First-principles data

formula & space group & system & theory & remark & formation energy [eV] \\
\hline
Ca3 Ge4 Mg4 & No. 12 & neutral calcium monovacancy (13-fold site), 33-atom host supercell, chemical potentials taken from the elemental phases & r²SCAN & - & 2.04 \\
Al4 Hf1 Sc1 & No. 216 & neutral scandium-on-aluminum antisite, 48-atom host supercell, chemical potentials taken from the elemental phases & r²SCAN & - & 1.62 \\
Br3 Ca3 Sb1 & No. 221 & neutral bromine-on-antimony antisite, 28-atom host supercell, chemical potentials taken from the elemental phases & GAM & doubtful: it includes the strain energy of another functional's geometry & 0.68 \\
Ca2CoSn8 & P4/mmm & neutral Sn-on-Ca antisite, 33-atom cell, from the pure elements & vdW-DF3-opt1 & doubtful: it includes the strain energy of another functional's geometry & 2.20 \\
Ge2 Pd1 Y3 Zn3 & No. 157 & neutral zinc-on-germanium antisite, 54-atom host supercell, chemical potentials taken from the elemental phases & mBEEF & doubtful: it includes the strain energy of another functional's geometry & 1.22 \\
Ag2 Ca1 Ge2 & No. 139 & neutral silver monovacancy, 25-atom host supercell, chemical potentials taken from the elemental phases & SevenNet-l3i5 (machine-learned potential) & - & 0.58 \\
CsNaHgS2 & C2/m & neutral H interstitial, 30-atom cell, from the pure elements & r²SCAN+rVV10 & - & 1.34 \\
Y4AuGaO & P21/m & neutral Au-on-Ga antisite, 28-atom cell, from the pure elements & PET-MAD-S 1.6 (machine-learned potential) & - & -0.21 \\
CaLa2Ag6 & P6/mmm & neutral Ag vacancy, 27-atom cell, from the pure elements & r²SCAN & - & 0.89 \\
Ca1 Mo1 N4 Sr2 & No. 31 & neutral calcium-on-strontium antisite, 32-atom host supercell, chemical potentials taken from the elemental phases & PET-OMat-S (machine-learned potential) & - & -0.33 \\
Ba4Mg3Zn & P4/mmm & neutral Zn-on-Mg antisite (next to 8 Ba and 6 Mg), 32-atom cell, from the pure elements & HSE & doubtful: it includes the strain energy of another functional's geometry & -0.10 \\
Nb2 S7 Se1 Sn2 & No. 156 & neutral sulfur monovacancy (site 6 of 7), 36-atom host supercell, chemical potentials taken from the elemental phases & r²SCAN+D3(BJ) & - & 2.49 \\